Computed values

- monoclinic Cl₂HgO₂Sr₂ (C2/m, #12), +1% equibiaxial strain in (001): HSE06 hybrid DFT computed lowest direct bandgap 5.292 eV
- hexagonal RbAgS (rubidium silver sulfide) (P6̄m2, #187): r2SCAN meta-GGA ΔEf -0.8 eV atom⁻¹
- monoclinic AlPSe₃ (C2/m, #12): r2SCAN+D3(BJ) volume 26 Å^3/atom
- orthorhombic MgYGaSn intermetallic (Pmmm, #47): r2SCAN+rVV10 ΔEf -0.5 eV atom⁻¹
- tetragonal CoMn₈ intermetallic (I4/mmm, #139): HSE06 hybrid DFT (remark: not the ground state; doubtful) volume 10 Å^3/atom
- hexagonal CaClHS (P6₃mc, #186): DFT (PBEsol) mean high-frequency relative permittivity 3.030, orientationally averaged refractive index in the long-wavelength limit 1.741, birefringence Δn (ne − no) -0.108
- trigonal ordered In₀.₅Ga₁.₅NAs (P3m1, #156): DFT-LDA (remark: doubtful: it includes the strain energy of another functional's geometry) ΔEf -0.1 eV atom⁻¹
- orthorhombic ordered Mg₀.₅Cd₀.₅S₀.₂₅Te₀.₇₅ (Pmm2, #25): rVV10+SOC electron effective mass 0.11 m0
- orthorhombic TiNiPd₂ intermetallic (F222, #22): r2SCAN meta-GGA volume 14 Å^3/atom
- orthorhombic Al₃CaCuGe₂La₂ (Amm2, #38): DFT (PBEsol) room-temperature resistivity 79 μΩ·cm
- tetragonal BeCd₄S₅ (beryllium cadmium sulfide) (I4̄m2, #119): PET-OMAD-S (machine-learned potential) lowest Γ-point phonon frequency excluding acoustic modes (imaginary reported as negative) 40.95 cm-1
- trigonal ordered Ba₀.₅Sr₀.₅ZnIn (P3̄m1, #164): r2SCAN+SOC average DOS within approximately ±0.2 eV of the Fermi level 0.423 states/eV per atom
- tetragonal MgSnP₂ (magnesium tin phosphide) (I4̄2d, #122): PET-OMAD-S (machine-learned potential) volume 25 Å^3/atom
- tetragonal ordered NbSi₀.₇₅Ge₀.₂₅Te (I4̄2m, #121): r2SCAN+D3(BJ) theoretical density 6.849 g cm⁻³, average nearest-neighbor distance ⟨dNN⟩ 2.669 Å, cell parameter a 5.012 Å, lattice constant c 20.05 Å, average of the 4 shortest interatomic distances from the Te site 2.878 Å
- monoclinic AgHg₂InSe₄ (silver mercury indium selenide) (Cm, #8): r2SCAN meta-GGA ΔEf -0.4 eV atom⁻¹
- rhombohedral Al₄As₄CdS (R3m, #160), +1% equibiaxial strain in (101̄0): HSE06 hybrid DFT computed lowest direct bandgap 2.245 eV
- rhombohedral Ca₂CdWO₆ (calcium cadmium tungsten oxide) (R3, #146): HSE06 hybrid DFT (remark: doubtful) direction-averaged hole mass mh (harmonic mean) 3.778 m0
- rhombohedral ordered In₀.₆Ga₀.₂Al₀.₂N (R3m, #160): PET-OMat-S (machine-learned potential) lowest Γ-point phonon frequency excluding acoustic modes (imaginary reported as negative) 60.00 cm-1
- hexagonal Zr₂S (zirconium sulfide) (P6₃/mmc, #194): HSE12 (remark: without LO-TO splitting) maximum zone-center phonon frequency (no LO-TO splitting) 335 cm-1
- orthorhombic V₃SnO₈ (vanadium tin oxide) (Immm, #71): HSE06 hybrid DFT net spin moment 0.2 μB per atom
- tetragonal AlAs₂B (P4̄m2, #115), +0.8% strain applied along the [001] axis: PBEsol on HSE06 bands+SOC (remark: doubtful) longitudinal hole mobility μh (along the stress, T = 300 K) 848.9 cm²/Vs
- CuNbO3 (C2/m): HSE06 hybrid DFT mean Nb–neighbor distance (6 nearest neighbors) 2.000 Å
- monoclinic Ge₂Si₂Ti₃V (Pm, #6), using the ZrTi₃Si₂Ge₂ cell parameters: HSE06 hybrid DFT average DOS within approximately ±0.2 eV of the Fermi level 0.457 states/eV per atom
- Bi2SnO5 (Cmc21): r2SCAN meta-GGA lowest Γ-point phonon frequency excluding acoustic modes (imaginary reported as negative) 59.44 cm-1